DFT results

Q: What does r²SCAN give for hexagonal BaTl2 intermetallic (P6_3/mmc)?
A: The bulk modulus is 31 GPa.

Task: estimate the r²SCAN result for trigonal Li2PSSc (P-3m1).
Answer: bulk modulus 62 GPa

Q: What does r²SCAN give for Re2Rh2IrAl4 (I4/mmm) (no spin)?
A: The bulk modulus is 245 GPa.

Task: estimate the r²SCAN result for tetragonal LaOSbZn (P4/nmm).
Answer: bulk modulus 66 GPa

Q: What does r²SCAN give for hexagonal BaAgSi (barium silver silicide) (P6_3/mmc)?
A: The bulk modulus is 50 GPa.

Task: estimate the r2SCAN+rVV10 result for triclinic H2INaO5 (P-1).
Answer: bulk modulus 37 GPa

Q: What does GGA-PBE give for rhombohedral Na3YCl6 (sodium yttrium chloride) (R-3)?
A: The bulk modulus is 15 GPa.

Q: What does r2SCAN+rVV10 give for orthorhombic Br3ClHg2 (Pmc2_1)?
A: The bulk modulus is 12 GPa.

Q: What does r2SCAN+rVV10 give for NaF2 (P-1)?
A: The bulk modulus is 26 GPa.

Task: estimate the r2SCAN+rVV10 result for monoclinic SnBr4 (tin bromide) (P2_1/c).
Answer: bulk modulus 8 GPa

Q: What does GGA-PBE give for B2 RhZn?
A: The bulk modulus is 174 GPa.

Q: What does r²SCAN give for hexagonal Re2CoN (rhenium cobalt nitride) (P-6m2)?
A: The bulk modulus is 341 GPa.

Q: What does r²SCAN give for monoclinic CaMgF4 (calcium magnesium fluoride) (C2/c)?
A: The bulk modulus is 85 GPa.

Task: estimate the r2SCAN+rVV10 result for monoclinic Br6Ga2ILi (C2).
Answer: bulk modulus 8 GPa

As measured, WO3 (P21/c) has a bulk modulus of 27 GPa.
Q: What does r2SCAN+rVV10 give for rhombohedral WO3 (tungsten oxide) (R3c)?
A: The bulk modulus is 47 GPa.

Q: What does r2SCAN+rVV10 give for orthorhombic NaAgS (sodium silver sulfide) (Fddd)?
A: The bulk modulus is 38 GPa.

Q: What does r2SCAN+rVV10 give for rhombohedral F6HgSi (R-3)?
A: The bulk modulus is 43 GPa.

Task: estimate the r²SCAN result for TiIrGe (Pnma) (no spin).
Answer: bulk modulus 205 GPa

Task: estimate the r²SCAN result for NaPt3O6 (Cmmm).
Answer: bulk modulus 188 GPa

Q: What does r²SCAN give for monoclinic NaInCr2O8·2H2O (C2/m)?
A: The bulk modulus is 45 GPa.

Task: estimate the r2SCAN+rVV10 result for orthorhombic CrVO5 (chromium vanadium oxide) (Pmn2_1).
Answer: bulk modulus 66 GPa

Q: What does r2SCAN+rVV10 give for monoclinic INaO2Tl4 (C2/c)?
A: The bulk modulus is 18 GPa.

Q: What does r²SCAN give for cubic As2La7Se6 (Fm-3m)?
A: The bulk modulus is 61 GPa.

Task: estimate the r²SCAN result for CaGaSi (P63/mmc).
Answer: bulk modulus 59 GPa